Simulation summary

Crystal & System & Theory & Wiberg bond index of the Si–Ge bond to the leaving group & IAO partial charge of the central Si [e] & q$_{IAO}$(leaving Ge) [e] \\
\hline
TS2, oxidation of Si-Ge by the HO$_2$⁻ ion in water, cluster SiH$_2$(GeH$_3$)-GeH$_3$ (model of SiGe) & 4 further explicit waters, etchant at 1 mol/L, multistep oxidation; at this point: Ge-O forms, Si-Ge breaks, O-O breaks and H transfer & ωB97M-V/SMD//B3LYP-D4 & 0.55 & 0.67 & 0.04 \\